formula; case; method; remark; kinetic energy of the departing fragment along the normal (at 132.77 fs) [eV]; kinetic energy of the departing fragment along the normal (at 168.73 fs) [eV]; kinetic energy of the departing fragment along the normal (at 207.73 fs) [eV]; kinetic energy of the departing fragment along the normal (at 249.72 fs) [eV]
a-HfO2, initially bare, with O swapped for 2 Br at 2.5 nm⁻²; recoil ejection of HfBr from the surface, 20.29 eV recoil along the outward surface normal applied to HfBr as a unit, bridging ligands included, 3 Hf-O, 3 Hf-Br and 1 Br-Hf surface bonds, Hf 1.62 Å beneath the topmost atom, 1.19 nm² supercell, T = 0 K, single MD trajectory, fragment taken as the kicked atoms with any ligands carried along, less any that detached; r2SCAN molecular dynamics; a learned potential made the glass; 3.31; 2.15; 2.07; 1.40